formula  space group  system  functional  result
chalcopyrite BeGeN₂  -  -  DFT-PBEsol  elastic constant C13 140.1 GPa; elastic constant C33 343.7 GPa; elastic constant C44 196.6 GPa; Poisson's ratio from the Hill-averaged bulk and shear moduli 0.210; polycrystalline longitudinal sound velocity 8.951 km s⁻¹; isotropic aggregate VS 5.422 km s⁻¹
tetragonal PtCo₂Ti  P4/mmm, No. 123  -  SevenNet-l3i5 (machine-learned potential)  E_form -0.51 eV/atom
W4Mo  Fmmm  +1.6% uniaxial strain along [010]  PET-OMAD-S (machine-learned potential)  strain energy Es 3.725 meV per atom; uniaxial stress (tension positive) 4.753 GPa
monoclinic CdLi₂SiSe₂Te₂  C2, No. 5  -  SevenNet-0 (machine-learned potential)  E_form -0.69 eV/atom
rhombohedral Al₃RuTa₂  R-3m, No. 166  -  PET-OMAD-S (machine-learned potential)  E_form -0.42 eV/atom
trigonal Al₃In₃P₂As₄  P3m1, No. 156  -  DFT (r2SCAN)  average electron effective mass 0.09 m₀
CsKBr2  R-3m  -  DFT-PBEsol  elastic constant C13 11.16 GPa; elastic constant C33 19.84 GPa; elastic constant C44 10.78 GPa; Poisson's ratio from the Hill-averaged bulk and shear moduli 0.290; polycrystalline longitudinal sound velocity 2.571 km s⁻¹; isotropic aggregate VS 1.397 km s⁻¹
hexagonal CdPbSSe  P6₃mc, No. 186  -  AM05  atomic volume 31.8 A^3/atom